vdW-DF2 predicts that the (11-20) surface of Ga5N2PAs2 (space group R3m) (7.3 Å film) (remark: doubtful: it includes the strain energy of another functional's geometry) has a surface energy σ of 0.16 J/m². r2SCAN gives Ni6SnTe2 (space group I4mm, tetragonal) a V/N of 15.1 Å3/atom.